Simulation summary

According to DFT-PBEsol, Sc4InB2S in P-6m2 has an elastic constant C33 of 188.1 GPa, an elastic constant C44 of 54.42 GPa, a Poisson's ratio (Hill average) of 0.312, a longitudinal speed of sound in a polycrystal of 5.742 km/s, a transverse speed of sound in a polycrystal of 3.000 km/s and an elastic Debye temperature of 384.3 K.

According to DFT-PBEsol, RbTlO2 in R3m has an elastic constant C33 of 152.1 GPa, an elastic constant C44 of 18.05 GPa, a Poisson's ratio (Hill average) of 0.345, a longitudinal speed of sound in a polycrystal of 3.769 km/s, a transverse speed of sound in a polycrystal of 1.833 km/s and an elastic Debye temperature of 239.7 K.

According to DFT (LDA), NaScS2O8 in P-3m1 has an elastic constant C33 of 57.11 GPa, an elastic constant C44 of 34.61 GPa, a Poisson's ratio (Hill average) of 0.253, a longitudinal speed of sound in a polycrystal of 5.843 km/s, a transverse speed of sound in a polycrystal of 3.359 km/s and an elastic Debye temperature of 480.8 K.

According to DFT-PBEsol, yttrium palladium magnesium germanide (YPdMgGe2) in I-4m2 has an elastic constant C33 of 174.5 GPa, an elastic constant C44 of 63.49 GPa, a Poisson's ratio (Hill average) of 0.268, a longitudinal speed of sound in a polycrystal of 5.080 km/s, a transverse speed of sound in a polycrystal of 2.859 km/s and an elastic Debye temperature of 358.6 K.

According to DFT-PBEsol, WTaSi2C4 in P3m1 has an elastic constant C33 of 492.5 GPa, an elastic constant C44 of 50.44 GPa, a Poisson's ratio (Hill average) of 0.320, a longitudinal speed of sound in a polycrystal of 6.524 km/s, a transverse speed of sound in a polycrystal of 3.357 km/s and an elastic Debye temperature of 492.7 K.

According to HISS, lithium iron bromide (LiFeBr4) in I-4 has an elastic constant C33 of 8.83 GPa, an elastic constant C44 of 4.00 GPa, a largest spin moment on one atom of 4.083 μB, a Poisson's ratio (Hill average) of 0.228, a longitudinal speed of sound in a polycrystal of 1.533 km/s and a transverse speed of sound in a polycrystal of 0.910 km/s.

According to DFT-PBEsol, rubidium gold hydride (RbAuH3) in I4/mmm has an elastic constant C33 of 34.14 GPa, an elastic constant C44 of 13.52 GPa, a highest zone-centre vibration of the computed cell of 1885 cm⁻¹, a Poisson's ratio (Hill average) of 0.238, a longitudinal speed of sound in a polycrystal of 2.311 km/s and a transverse speed of sound in a polycrystal of 1.356 km/s.

According to DFT-PBEsol, KAgSnCl6 in P312 has an elastic constant C33 of 13.15 GPa, an elastic constant C44 of 6.07 GPa, a Poisson's ratio (Hill average) of 0.352, a longitudinal speed of sound in a polycrystal of 2.652 km/s, a transverse speed of sound in a polycrystal of 1.266 km/s and an elastic Debye temperature of 137.2 K.

According to DFT-PBEsol, Mg2PbGeAs4 in I-4 has an elastic constant C33 of 65.35 GPa, an elastic constant C44 of 29.79 GPa, a Poisson's ratio (Hill average) of 0.319, a longitudinal speed of sound in a polycrystal of 4.012 km/s, a transverse speed of sound in a polycrystal of 2.070 km/s and an elastic Debye temperature of 230.7 K.

According to rVV10, Ti2ZrS4Se2 in P3m1 has an elastic constant C33 of 45.61 GPa, an elastic constant C44 of 11.59 GPa and a Poisson's ratio (Hill average) of 0.244.

At the DFT-PBEsol level, NbNiCuAl intermetallic in P63mc shows an elastic constant C33 of 331.8 GPa, an elastic constant C44 of 84.91 GPa, a Poisson's ratio (Hill average) of 0.289, a longitudinal speed of sound in a polycrystal of 6.374 km/s, a transverse speed of sound in a polycrystal of 3.471 km/s and an elastic Debye temperature of 482.7 K.

At the DFT-PBEsol level, InGa3N2As2 in R3m shows an elastic constant C33 of 179.4 GPa, an elastic constant C44 of 25.98 GPa, a Poisson's ratio (Hill average) of 0.345, a Vickers hardness (empirical estimate) of 4.458 GPa, a longitudinal speed of sound in a polycrystal of 4.596 km/s and a transverse speed of sound in a polycrystal of 2.238 km/s.

According to DFT-PBEsol, LiNaAlGaS4 in I-4 has an elastic constant C33 of 39.82 GPa, an elastic constant C44 of 25.85 GPa, a highest zone-centre vibration of the computed cell of 442.3 cm⁻¹, an energy of mixing from LiNaAl2S4 and LiNaGa2S4 in the I-4 structure of 2.592 meV/atom, a Poisson's ratio (Hill average) of 0.338 and a longitudinal speed of sound in a polycrystal of 4.972 km/s.

According to DFT-PBEsol, Ti3AuAl2 in P4/mmm has an elastic constant C33 of 187.5 GPa, an elastic constant C44 of 112.2 GPa, a Drude plasma energy (mean over directions) of 4.322 eV, a Drude plasma energy (in the basal plane) of 4.753 eV, a Drude plasma energy (along c) of 3.296 eV and a resistivity times mean free path, ρλ (mean over directions) of 9.626 10⁻¹⁶ Ω m².

At the rVV10 level, zirconium selenide (Zr3Se2) in I4/mmm shows an elastic constant C33 of 52.65 GPa, an elastic constant C44 of 32.56 GPa and a Poisson's ratio (Hill average) of 0.219.

At the DFT-PBEsol level, Zr2PdCu3In2 intermetallic in P-4m2 shows an elastic constant C33 of 172.3 GPa, an elastic constant C44 of 82.29 GPa, a Poisson's ratio (Hill average) of 0.342, a longitudinal speed of sound in a polycrystal of 4.779 km/s, a transverse speed of sound in a polycrystal of 2.345 km/s and an elastic Debye temperature of 308.9 K.